Calculated properties

When the CuAlS2(110)/Cu2ZnSnS4(100) interface is calculated with r2SCAN+rVV10 with HSE06 band edges, the valence band offset ΔEv (positive if lower in the substrate) is -0.263 eV and the conduction band offset ΔEc (positive if lower in the substrate) is 1.54 eV.
When the KMgF3(100)/SrTiO3(100) interface is calculated with r2SCAN+rVV10 with HSE06 band edges, the valence band offset ΔEv (positive if lower in the substrate) is -3.92 eV and the conduction band offset ΔEc (positive if lower in the substrate) is 2.55 eV.
When HfSiS(001) deposited on monoclinic HfO2(10-1) is calculated with r2SCAN+rVV10 with HSE06 band edges (remark: this method failed a lab check: a barrier's change between two metals on one substrate), the electron barrier height is 2.40 eV and the hole barrier height is 3.27 eV.
When P4mm BaTiO3(110) on P21/c LaTaO4(100) is calculated with r2SCAN+rVV10 with HSE06 band edges, the valence band offset ΔEv (positive if lower in the substrate) is 0.358 eV and the conduction band offset ΔEc (positive if lower in the substrate) is -1.36 eV.
We ran r2SCAN with HSE06 band edges on an Y3Si5 contact on InAlP2(001) (remark: this method failed a lab check: a barrier's change between two contacts on one III–V crystal; this method failed a lab check: a barrier's change between two nitrides or other such compounds on Si or Ge) and found that its electron barrier height is 1.08 eV and its hole barrier height is 1.15 eV.
When Fm-3m LiBr(100) on P4/nmm SrTiN2(001) is calculated with r2SCAN+rVV10, the work of separation per unit area is 0.842 J/m², the minimum interfacial distance is 2.22 Å and the interfacial dipole is 3.13 eV.
We ran r2SCAN+rVV10 with HSE06 band edges on Ni2Ge(100) deposited on SrO(100) (remark: this method failed a lab check: a barrier's change between two metals on one substrate) and found that its electron barrier height is 1.64 eV and its hole barrier height is 3.13 eV.
When a film of TaNi3(100) on GeSe(100) is calculated with r2SCAN+rVV10 (remark: this method failed a lab check: work of separation), the work of separation per unit area is 1.95 J/m².
When P4mm BaTiO3(110) on Pna21 BiInO3(100) is calculated with r2SCAN+rVV10, the work of separation per unit area is 2.35 J/m², the minimum interfacial distance is 1.98 Å and the interfacial dipole is -0.332 eV.
When Zn0.25Cd0.75Se/MgSe on InP(001) is calculated with HSE06 + SOC, the conduction band offset ΔEc (positive if lower in the first layer) is 1.12 eV, the valence band offset ΔEv (positive if lower in the second layer) is 0.900 eV, the calculated band gap of the first layer is 1.51 eV and the calculated band gap of the second layer is 3.52 eV.
When a film of Mg(10-10) on hexagonal GaN(10-10) is calculated with r2SCAN+rVV10, the minimum interfacial distance is 2.01 Å and the interfacial dipole is -1.22 eV.
We ran GGA-PBEsol on Sc2Ti2V3Mo5B8C4 (space group Amm2, #38) and found that its bulk modulus is 275 GPa.
When LiHf3Re2 (space group P4/nmm, #129) is calculated with r²SCAN, the mean atomic volume is 17.5 Å^3/atom.
We ran r2SCAN+rVV10 on a film of NaMgF3(010) on SrBi2Ta2O9(100) and found that its minimum interfacial distance is 2.01 Å.
When ZnGaAlTiN4 (space group Pc, #7) is calculated with r²SCAN, the formation energy is -1.08 eV per atom.
When the In0.375Ga0.625As0.875Sb0.125/In0.0625Al0.625Ga0.3125As0.4375Sb0.5625 heterojunction on InP(001) is calculated with HSE06 + SOC, the conduction band offset ΔEc (positive if lower in the first layer) is 0.961 eV, the valence band offset ΔEv (positive if lower in the second layer) is -0.0163 eV, the calculated band gap of the first layer is 0.502 eV and the calculated band gap of the second layer is 1.45 eV.